At the DFT (r2SCAN) level, La2URu2 (P4/mbm) shows a V/N of 23.2 Å^3/atom.
At the DFT (r2SCAN) level, the (01-12) surface of Lu3Fe7Co2 (R-3m) shows an E_surf of 1.98 J m-2.
According to DFT (r2SCAN), Sr3Ni6Sb4As2 (Immm) has a V/N of 20.0 Å^3/atom.
At the r²SCAN+rVV10 level, Nb3VS6 (P6322) shows a ΔHf of -1.43 eV/atom.
At the hybrid DFT (HSE06) level, Tb2SnTe (R-3m) (remark: 4f levels left out) shows a calculated band gap Eg of 0.00 eV.
According to DFT (r2SCAN), Pb6GeO8 (P63mc) has a magnetization M of 0.00 μ_B/atom.
According to DFT (r2SCAN), Ba3P2O6 (R-3m) has a magnetization M of 0.00 μ_B/atom.
According to r²SCAN+rVV10, Lu5Ga3 (P63/mcm) has an equilibrium crystal shape (ECS) elongation of 1, a flatness of the crystal's equilibrium form of 1.17, a Wulff area fraction of the main facet family of 38 %, an average surface energy γ_avg of the Wulff particle of 1.438 J m-2, a ΔEf (5 nm particle) of -0.296 eV/atom and an equilibrium crystal shape (ECS) sphericity Ψ of 0.97.
According to r²SCAN+U+rVV10, Ca2ScTaO6 (P21/c) has a magnetization M of 0.00 μ_B/atom.
According to DFT (r2SCAN), interstitial Cl in BaGdO2 (R-3m) (remark: with one O atom pushed out of its site) has a lattice volume expansion due to a single chlorine interstitial of 32.7 Å3.
According to DFT (r2SCAN), the (01-15) surface of LiNbO3-type MgTiO3 (R3c) has an E_surf of 1.66 J m-2.
At the DFT (PBEsol) level, a (012)-oriented surface of Pb5Ti5O14 (P1) shows an E_surf of 0.76 J m-2.